Simulation summary

crystal & symmetry & system & theory & remark & substitution energy [eV] \\
\hline
gallium aluminum arsenide GaAl$_{7}$As$_{8}$ & Amm2 & Hg$_\text{Al}$ (site 4 of 4), 1/21 substitution & rVV10 & doubtful: it includes the strain energy of another functional's geometry & 2.10 \\
TiPdGe & P-62m & Cd substituting for Ge (next to 6 Pd and 3 Ti), 1 in 9 & PET-OMAD-S (machine-learned potential) & - & 1.69 \\
hafnium zirconium nickel silicide Hf$_{2}$ZrNi$_{2}$Si$_{3}$ & C2/m & Pd$_\text{Ni}$ (site 1 of 2), 1/12 substitution & MACE-MPA-0 (machine-learned potential) & - & 0.13 \\
magnesium lanthanum aluminum sulfide MgLa$_{3}$AlS$_{7}$ & P6$_{3}$ & Se$_\text{S}$ (site 3 of 3), 1/14 substitution & PBEsol & - & 0.47 \\